Computed values

DD-RSH-CAM with spin-orbit coupling predicts that MgAl2Se4 [R-3m] has a computed band-gap energy of 2.65 eV.

r²SCAN gives Na₄SrP₂ [R3̄m] a V/N of 23.8 Å³ per atom.

r2SCAN+rVV10 gives RbLa₂F₇ [P3̄m1] a net spin moment of 0.00 μ_B/atom.

HSE06 predicts that Rb3PdH5 [P4/mbm] has a computed band-gap energy of 3.80 eV.

r²SCAN gives Cs₄Ni₃IrO₈ [C2/m] a D_calc of 5.27 g/cm3, a formation energy with respect to competing phases of 41 meV/atom and a cohesive energy (E_coh) of 4.17 eV per atom.

r²SCAN gives LiTl₂ [P6₃/mcm] (NM calculation) an E_f of -0.08 eV per atom.

r2SCAN+rVV10 gives KMnAs [P4/nmm] a D_calc of 3.86 g/cm3, a formation energy with respect to competing phases of -152 meV/atom and a cohesive energy (E_coh) of 3.17 eV per atom.

r²SCAN predicts that KHSO4 [P41] has a net spin moment of 0.00 μ_B/atom.